First-principles data

Task: estimate the r²SCAN result for interstitial O at the Σ7 (321)[-111] symmetric tilt grain boundary in CsCl-type RuAl (one solute per 1.00 nm² of boundary area) (remark: not checked against measurements; the host has moments that may be an artifact).
Answer: free-surface minus interface segregation energy per solute atom (Rice-Wang, negative = embrittling), with the most stable site on either fracture surface -1.32 eV, change in work of separation per unit area (solute at its most stable site on either fracture surface) -0.21 J/m2 and solute segregation energy to the free surface of RuAl, interstitial bulk reference, most favourable site on either fracture surface (negative favours segregation) -2.33 eV

Task: estimate the HSE06 result for a Mn substitutional in diamond-cubic germanium (Fd-3m, No. 227) (ground-state structure at each charge state q).
Answer: ΔV_rel (q = -1, E_F = E_V) 6.7 Å³, relaxation volume at charge -1, Fermi level at the bottom of the conduction band -1.4 Å³, biaxial strain coefficient of the formation energy ((001) plane, tensile strain positive) in charge state -1, Fermi energy at the valence-band maximum -39 meV/%, minimum ∂E_form/∂ε over orientations, uniaxial tension along [110] with lateral relaxation, charge state -1, Fermi level at E_v -46 meV/% and max. dE_f/dε over orientations (uniaxial stress ∥ [110], tensile ε > 0, q = -1, E_F = E_VBM) 8 meV/%

Q: What does optB88-vdW//r2SCAN+rVV10 give for the reaction Si-H* + Ge2H6 → Si-GeH2(GeH3)* + H2 on Si₀.₅Ge₀.₅(100)-(2×1):H (1 H per dimer atom) (A = 1.22 nm² per cell) (remark: r2SCAN+rVV10 missed its lab check on barriers; one random arrangement of the alloy)?
A: The transition-state energy relative to the adsorbed state is 1.98 eV and the apparent activation energy relative to the separated reactants is 1.52 eV.

Q: What does LAK on r2SCAN geometries give for a Ga atom (bonded to 4 O; 2.96 Å from the defect) at interstitial H (charge -1; as a hydroxyl; nearest metals Zn at 2.5 Å, Zn at 2.6 Å, Ga at 2.7 Å, In at 2.8 Å and Ga at 3.0 Å) in amorphous InGaZnO_x (In/Ga/Zn molar ratio 2/1/1) (remark: such values missed their lab check; a learned potential made the glass; the structure isn't a minimum in HSE06; metals trap two of the electrons, and in HSE06 such forms are almost never as stable as charge +1; includes a lasting rearrangement of the glass)?
A: The ⁷¹Ga quadrupolar coupling constant C_Q is 12.0 MHz.

Task: estimate the HSE06 result for interstitial O neighboring H in an interstitial position in ferroelectric orthorhombic hafnium(IV) oxide (charge 0, spin 1/2, about C1 symmetry, nucleus: H with 1 O at 0.99 Å and 1 Hf at 2.26 Å, part of the defect, 3.2 Å from the atom with the most spin) (remark: this charge is never the stable one; the electron may be partly the host's own).
Answer: A_iso(¹H) 4.03 MHz, electron–nuclear dipolar coupling A_dip of ¹H (A∥ = A_iso + 2A_dip) 2.23 MHz, N↑ − N↓ in the atom's Voronoi cell 0.003 electrons and atomic s spin population ρ_s (PAW sphere) 0.001 electrons

Q: What does harmonic transition-state theory on optB88-vdW//rev-vdW-DF2 give for the reaction H2* → 2 H* on Al-terminated θ-CuAl2(001) (remark: the same calculation in rev-vdW-DF2 missed its lab check on barriers)?
A: The 200 °C forward rate constant, log10(k/s⁻¹) is 3.5, the 300 °C forward rate constant, log10(k/s⁻¹) is 4.5, the 400 °C forward rate constant, log10(k/s⁻¹) is 5.2, the log10 of the backward rate constant in site⁻¹ s⁻¹ at 300 °C and unit coverages is 5.5 and the log10 of the reactive sticking probability at 300 °C is -6.7.

Task: estimate the LAK result for hexagonal Pb₃Zr₅Te (P6₃/mcm, No. 193) (r2SCAN-optimized geometry).
Answer: ρ₀λ product along a (constant mean free path approximation) 56.0 ×10⁻¹⁶ Ω m², product of bulk resistivity and electron mean free path for current along c, with constant mean free path 31.3 ×10⁻¹⁶ Ω m² and resistivity-mean free path product ρλ in the constant-λ approximation (from the orientationally averaged conductivity) 44.4 ×10⁻¹⁶ Ω m²

Task: estimate the ωB97M-V//ωB97X-D3(BJ) result for gaseous SiEt2Cl (name: chlorodiethylsilicon).
Answer: Si 3p contribution to the orbital from which the electron is removed in vertical ionisation 56 %, Si 3s contribution to the orbital from which the electron is removed in vertical ionisation 13 %, C 2p contribution to the orbital from which the electron is removed in vertical ionisation 11 %, Cl 3p contribution to the orbital from which the electron is removed in vertical ionisation 10 %, H 1s contribution to the orbital from which the electron is removed in vertical ionisation 4 % and RMS radius of the orbital vacated by vertical ionization 1.8 Å

Task: estimate the HSE06 on r2SCAN geometries result for an O atom (neighbours In at 2.08 Å (which has 3 O), In at 2.12 Å (5 O), In at 2.29 Å (6 O); 2.53 Å from the defect) at an O vacancy (charge +1; the missing O was bonded to 4 In; nearest metals In at 1.7 Å, In at 2.4 Å, In at 2.5 Å, In at 2.8 Å and Zn at 3.6 Å) in a-In-Zn-O (cation ratio In:Zn = 2:1) (remark: a learned potential made the glass; it may ionize in a larger cell; this form is never the stable one in HSE06).
Answer: s contribution to the local spin moment in the PAW sphere 0.004 electrons and p-projected spin density integrated over the atomic PAW sphere 0.063 electrons

Q: What does B2GP-PLYP-D3(BJ)//ωB97X-D3(BJ) give for the gas-phase dissociative electron attachment e⁻ + As(OMe)2 → As(OMe) + OCH3⁻ (remark: not checked against measurements)?
A: The thermochemical threshold at 0 K is 1.54 eV.

Task: estimate the rev-vdW-DF2 result for scission of CH₃F* into CH₃* and F* on γ-TiAl(110) terminated by Al (remark: the program warned about an electronic state).
Answer: d(C–F) at the transition state for the bond being cleaved 1.90 Å, modulus of the imaginary harmonic frequency of the transition structure on a rigid slab 459 cm-1, net charge on the adsorbate at the saddle point (Bader partitioning) -0.48 e and ZPE correction to the forward barrier -0.11 eV

Q: What does r2SCAN on HSE06 geometries give for interstitial N in monoclinic ZrO2 (P21/c) (charge 0, spin 1/2, about C1 symmetry, nucleus: O with 3 Zr at 2.05 to 2.13 Å, 3.68 Å from the atom with the most spin) (remark: this charge is never the stable one)?
A: The nuclear quadrupole coupling constant of ¹⁷O is -0.83 MHz and the N↑ − N↓ in the atom's Voronoi cell is 0.010 electrons.